DFT results

Formula	Space group	Case	Method	Remark	Result
bare β-Ga₂O₃ (010) surface	-	adsorbed product of the step TiCl4 → TiCl3* + Cl*, coverage 0.73 per nm²	r²SCAN on r²SCAN+rVV10 geometries	the surface is metastable, as it has a lower form; the product may have lower forms	shift of the vacuum level by the adsorbate (relative to the adsorbate-free surface) 0.03 eV
a-GaZnO (Ga:Zn = 1:1)	-	Zn atom (bonded to 4 O; 3.48 Å from the defect) at interstitial H (charge -1; as a hydroxyl; nearest metals Ga at 2.5 Å, Zn at 2.6 Å, Zn at 2.8 Å, Zn at 2.8 Å and Ga at 3.1 Å)	LAK on r²SCAN geometries	such values missed their lab check; a learned potential made the glass; metals trap two of the electrons; includes a lasting rearrangement of the glass	quadrupole coupling C_Q of ⁶⁷Zn 28.6 MHz
the gas-phase dissociative electron attachment e⁻ + MgPhCl → MgCl + Ph⁻	-	-	PBE0-D3(BJ)//ωB97X-D3(BJ)	not checked against measurements	thermochemical threshold energy at 0 K 1.99 eV
alpha-Al2O3	R-3c	Y on Al's site next to Zr on Al's site, charge -1, spin 1, about C1 symmetry, nucleus: Zr with 6 O at 2.09 to 2.22 Å, part of the defect and with the most spin	HSE	hardly checked against measurements for such a metal; much of the isotropic part may be the PAW potential's error; the isotropic part is numerically unsure by about 3 MHz; the orbital term is left out, and may be large; the isotropic part lacks core polarization	principal ⁹¹Zr hyperfine value (smallest in size) 40.2 MHz; principal ⁹¹Zr hyperfine value (middle in size) 73.3 MHz; principal ⁹¹Zr hyperfine value (largest in size) 76.6 MHz
Re	P63/mmc	O migration by the interstitial mechanism, at the highest saddle for diffusion in three dimensions, O next to 4 Re	r²SCAN	-	shortest O-Re distance 1.92 Å; distance of O from the nearest ideal Re site 1.56 Å; length of O's hop 1.64 Å
a-InZnO (In:Zn = 1:5)	-	O atom (bonded to 2 In and 2 Zn; 3.54 Å from the defect) at an O vacancy (charge +2; the missing O was bonded to 4 Zn; nearest metals Zn at 2.1 Å, Zn at 2.4 Å, Zn at 2.5 Å, Zn at 3.1 Å and Zn at 3.2 Å)	HSE06 on r²SCAN geometries	such values missed their lab check; a learned potential made the glass; includes a lasting rearrangement of the glass; the sign means little, as η is near 1	quadrupole coupling C_Q of ¹⁷O -1.98 MHz
short-circuited TiN(111)/Hf₀.₅Zr₀.₅O₂(001)/TiN(111) capacitor with a polar Pca2_1 film and Ti-terminated electrodes	-	8 cation planes thick, ordered alloy, rock-salt TiN strained to fit the film, single domain, polarization counted from cubic fluorite, with Sn in place of all the outermost cations at its top interface, polarized away from the top interface	RPBE on r²SCAN+rVV10 geometries	the same calculation in HSE06 missed its lab check; an interface reacted; the film became distorted at an interface	electron barrier (interface that the polarization points away from) 2.39 eV; electron barrier (interface that the polarization points toward) 0.56 eV; hole barrier (interface that the polarization points away from) 1.74 eV; hole barrier (interface that the polarization points toward) 3.58 eV
fluorinated rutile SnO2(110), with 9.3 F per nm²	-	reaction Sn(C2H5)3* + F* + Zn(C2H5)2(g) → Sn(C2H5)4* + ZnF(C2H5)(g) at a top Sn atom (originally bonded to 5 O and 1 F), 1.29 nm² cell	HSE06-D3(BJ)//r²SCAN+rVV10	not checked against measurements; a state may be metastable; sensitive to the slab's thickness	reaction energy of the ligand's uptake 1.22 eV
aqueous-phase [Te(C₂H₃O₂)(OH)₃(H₂O)]	-	distorted square pyramidal, singlet, ligand bound by 1 carboxyl O; ligand, in any protonation state: acetate	ωB97M-V/SMD//B3LYP-D4 with no outer waters	-	Wiberg bond order from Te to the ligand's carboxyl O 0.26; lowest Wiberg bond order from Te to hydroxide 0.69; highest Wiberg bond order from Te to hydroxide 0.80; Wiberg bond order from Te to water 0.10
GaN(0001) with adsorbed H	-	reaction B(C2H5)3(g) + H* → B(C2H5)2* + C2H6(g) (exchange with a surface group; the molecule's C atom bonds to the surface group's H atom, and the rest of the molecule stays on the surface) at a surface Ga atom, H on three top atoms in four, 1.05 nm² cell	transition-state theory on rev-vdW-DF2//r²SCAN+rVV10	not checked against measurements; a lower path may exist	log10 of the rate constant of crossing the barrier in s⁻¹ (from the adsorbed state, 700 °C) 4.3; log10 of the rate constant of crossing the barrier in s⁻¹ (from the adsorbed state, 900 °C) 5.7; log10 of the rate constant of crossing the barrier in s⁻¹ (from the adsorbed state, 1100 °C) 6.7
α-cristobalite SiO2(101) with 4.9 single silanols per nm²	-	reaction O-SiH2(NHtBu)* + NH3 → O-SiH(NH2)(NHtBu)* + H2 (co-reactant's ligand exchange; following O-H* + SiH2(NHtBu)2 → O-SiH2(NHtBu)* + tBuNH2; the grafted Si is bonded to one O of the surface), 1.63 nm² cell	r²SCAN+rVV10	-	zero-point correction to the activation barrier (from the adsorbed state) -0.03 eV; zero-point correction to the transition-state energy (relative to the separated reactants) 0.07 eV; zero-point correction to the adsorption energy before reaction 0.10 eV; zero-point correction to the reaction energy (from the separated reactants to the separated products) -0.15 eV
amorphous In-Ga oxide (In:Ga = 1:5)	-	Ga atom (with a share of the trapped electrons; neighbours O at 1.89, 1.89 and 1.92 Å; nearest metal Ga at 2.45 Å; 2.78 Å from the defect) at interstitial H (charge -1; as a hydroxyl; nearest metals Ga at 2.3 Å, Ga at 2.8 Å, Ga at 2.8 Å, Ga at 2.8 Å and Ga at 3.2 Å)	r²SCAN	a learned potential made the glass; the structure isn't a minimum in HSE06; metals trap two of the electrons, and in HSE06 such forms are almost never as stable as charge +1	gain of s electrons in the atom's sphere (relative to the same atom without the defect) 0.13
β-Si₃N₄(0001) slab capped with 6.0 NH₂/nm² and 6.0 NH/nm²	-	etch step (*N)2(*NH)SiBr + H2O(g) → (*N)2(*NH)Si(OH) + HBr(g) (H2O replacing Br), 1.50 nm² cell	rev-vdW-DF2//r²SCAN+rVV10	r2SCAN+rVV10 missed its lab check on barriers; the saddle may be that of another motion	activation barrier (from the adsorbed state) 1.38 eV; transition-state energy (relative to the separated reactants) 0.93 eV; reverse barrier (from the adsorbed products) 1.29 eV
Si3Ge (P-4m2) with Tl on 2.08% of the Si sites (7.5×10²⁰ cm⁻³)	-	ordered alloy, periodic array of neutral dopants, site beside 2 Si and 2 Ge, at the undoped r2SCAN lattice, site symmetry mm2, no spin-orbit coupling	HSE06 on r²SCAN geometries	not checked against measurements; another form is close in energy, and other methods may prefer it; the band is ill-defined at some k-points	spectral weight kept by the unfolded band (at the Fermi surface) 67 %; share of the band on Tl (at the Fermi surface) 9.7 %; share of the band on the replaced atom before doping (at the Fermi surface) 1.4 %
Y,Nb-codoped polar orthorhombic HfO₂ (Pca2₁) with 6.25% Y and 6.25% Nb on the cation sites	-	clamped to the polar phase's (001) plane at +2% biaxial strain, in its own lowest orientation, one quasi-random Hf28Y2Nb2O64 cell	r²SCAN+rVV10	-	effective coordination number of Y 6.7; mean bond length of Y 2.271 Å; effective coordination number of Hf 6.6; mean bond length of Hf 2.138 Å; effective coordination number of Nb 6.2; mean bond length of Nb 2.041 Å
outward diffusion of O at the Al-terminated RuAl(100) surface	-	the most weakly bound atom of an adsorbed layer of 9.8 O atoms/nm² (7 per cell), with the others left on the surface, from its most stable site up to 2.15 Å deep to that on the surface	r²SCAN+rVV10 on rescaled rev-vdW-DF2 geometries	not checked against measurements; the layer reconstructs the surface, and other reconstructions may be lower; metastable, as a structure with a displaced host atom lies lower; a whole plane shifted sideways, so it may depend on the slab's size; a lower minimum on the inner side makes the barrier from there higher; the saddle leads to a state with another adatom moved; not the effective barrier, as the route passes a lower minimum that would trap the atom	energy of the saddle point relative to the starting site (without zero-point energy) 0.13 eV